Simulation summary

We ran DFT (r2SCAN) on K4NaZn3F12 (Im-3m) and found that its interband ε2 (3 eV) is 1.4 and its interband ε2 (5 eV) is 0.00.

We ran DFT (r2SCAN) on Hf6CO (P-31c) and found that its interband ε2 (3 eV) is 12 and its interband ε2 (5 eV) is 7.7.

We ran DFT (r2SCAN) on RuAgSn4 (I4/mcm) and found that its interband ε2 (3 eV) is 24 and its interband ε2 (5 eV) is 9.5.

We ran DFT (r2SCAN) on Ti3Nb2Ge3 (P63/mcm) and found that its interband ε2 (0.5 eV) is 55, its interband ε2 (0.75 eV) is 31, its interband ε2 (1 eV) is 36, its interband ε2 (1.25 eV) is 40, its interband ε2 (1.5 eV) is 30 and its interband ε2 (2 eV) is 21.